First-principles data

According to SevenNet-0 (machine-learned potential), CaAuBi (P63/mmc) has a modulus of rigidity (Hill average) of 9.45 GPa, a Young's modulus (Voigt–Reuss–Hill average) of 26.57 GPa, an elastic stiffness constant C11 of 81.57 GPa, an elastic stiffness constant C12 of 70.27 GPa, an elastic stiffness constant C13 of 29.01 GPa and an elastic stiffness constant C33 of 47.80 GPa.

At the DFT (PBEsol) level, tetragonal Co2Fe4MnNi (I4/mmm) shows a modulus of rigidity (Hill average) of 81.98 GPa, a Young's modulus (Voigt–Reuss–Hill average) of 216.3 GPa, an elastic stiffness constant C11 of 249.5 GPa, an elastic stiffness constant C12 of 180.2 GPa, an elastic stiffness constant C13 of 168.1 GPa and an elastic stiffness constant C33 of 260.8 GPa.